Computed values

## orthorhombic VCaO3 [Pnma]
r2SCAN+D3(BJ) results
DOS within ~0.4 eV of EF: 0.399 states/eV per atom

## NbTaCN [P3m1], O_{N} center (site 3 of 3), 1 of 12 replaced
HSE results
DOS within ~0.4 eV of EF: 0.288 states/eV per atom

## CuScGe [P31m]
r2SCAN+SOC results
DOS within ~0.4 eV of EF: 0.189 states/eV per atom

## Cu2NiBa [R3m]
r²SCAN results
DOS within ~0.4 eV of EF: 0.565 states/eV per atom

## NiTa [P6_3/mmc]
r²SCAN results
DOS within ~0.4 eV of EF: 1.041 states/eV per atom

## FeCr3Mo2 [R-3m]
GGA-PBEsol results
DOS within ~0.4 eV of EF: 1.356 states/eV per atom

## Sc3Zn7Ga2 [C2/m], Ge substituting for Ga, 1 in 6
GGA-PBEsol results
DOS within ~0.4 eV of EF: 0.606 states/eV per atom

## Au4VSc [P4/mmm], Ni_{Au} center (next to 5 Au, 4 Sc and 1 V), 1 of 16 replaced
r²SCAN results
DOS within ~0.4 eV of EF: 0.455 states/eV per atom
spin polarization near the Fermi level: 27.26 %
cell spin magnetic moment: 7.382 μB
largest on-site spin moment: 2.205 μB

## Sc2InHf2N5 [C2/m], neutral N vacancy (next to 3 Hf and 3 In), 30-atom cell
GGA-PBEsol results
DOS within ~0.4 eV of EF: 0.194 states/eV per atom

## Pd3Pt3Ti2 [P6_3/mmc], V_{Pt}^{0} center, supercell size: 48 atoms
r²SCAN results
DOS within ~0.4 eV of EF: 0.360 states/eV per atom

## AlB2-type ScB2
SOGGA11 results
DOS within ~0.4 eV of EF: 0.302 states/eV per atom

## BaMgPt2Zn [I-4m2]
HSE results
DOS within ~0.4 eV of EF: 0.283 states/eV per atom

## Nb2Ba3S7 [I4/mmm]
r2SCAN+SOC results
DOS within ~0.4 eV of EF: 0.261 states/eV per atom

## NbTi5HfN7 [Imm2], Mo_{Ti} center (site 5 of 5), with 20% molybdenum
WC results
DOS within ~0.4 eV of EF: 0.411 states/eV per atom

## Rh2MoW [I4/mmm]
r2SCAN+rVV10 results
DOS within ~0.4 eV of EF: 0.554 states/eV per atom

## Pt5Ca2P2 [P4/mmm]
r2SCAN+SOC results
DOS within ~0.4 eV of EF: 0.316 states/eV per atom

## alpha-MoB2 [P6/mmm], Al_{B} center, 1 of 16 replaced
SCAN results
DOS within ~0.4 eV of EF: 0.460 states/eV per atom

## Ni2Ge [P6_3/mmc], Sb_{Ge} center, 1 of 12 replaced
optB88-vdW results
DOS within ~0.4 eV of EF: 0.574 states/eV per atom

## AgTi15C16 [Im-3m]
HSE results
DOS within ~0.4 eV of EF: 0.137 states/eV per atom

## 1T-NbS2 [P-3m1]
r2SCAN+rVV10 results
DOS within ~0.4 eV of EF: 0.513 states/eV per atom

## Ir3CuAl4 [P4/mmm], neutral N interstitial, 32-atom cell
HSE results
remark: doubtful: the average over energy may be far from the value at the Fermi level itself, and can even change the other way
DOS within ~0.4 eV of EF: 0.126 states/eV per atom

## PdZrSb [Pnma]
GGA-PBEsol results
DOS within ~0.4 eV of EF: 0.499 states/eV per atom

## Sn4AgPd2 [R-3m], Ga_{Sn} center (10-fold site), 1 of 16 replaced
HSE results
DOS within ~0.4 eV of EF: 0.328 states/eV per atom

## TiRuPtAl [P4mm], Nb substituting for Ti, 1 in 8
r²SCAN results
DOS within ~0.4 eV of EF: 0.592 states/eV per atom

## TiHfN2 [P6_3/mmc]
r²SCAN results
DOS within ~0.4 eV of EF: 0.114 states/eV per atom

## Co4Hf2ScSi4 [C2/m], Sc_{Hf}^{0} center, supercell size: 33 atoms
r2SCAN+rVV10 results
DOS within ~0.4 eV of EF: 0.605 states/eV per atom

## MoTaS3Te [Pm], Cl_{S} center (site 1 of 6), 1 of 12 replaced
r2SCAN+D3(BJ) results
DOS within ~0.4 eV of EF: 0.423 states/eV per atom

## Pt2Ta [Immm]
HSE results
DOS within ~0.4 eV of EF: 0.422 states/eV per atom

## AuTi4C2As [P-6m2], Cu_{Au} center, 1 of 4 replaced
HSE results
DOS within ~0.4 eV of EF: 0.494 states/eV per atom

## IrLa2Ge3 [P6/mmm], K_{La} center (next to 12 Ge), 1 of 8 replaced
GGA-PBEsol results
DOS within ~0.4 eV of EF: 0.460 states/eV per atom

## A15 SnV3 [Pm-3n], Ti_{Sn} center, with 25% titanium
LDA results
DOS within ~0.4 eV of EF: 1.198 states/eV per atom

## In6Pd [P4/mmm], In_{i}^{0} center, supercell size: 28 atoms
r²SCAN results
DOS within ~0.4 eV of EF: 0.426 states/eV per atom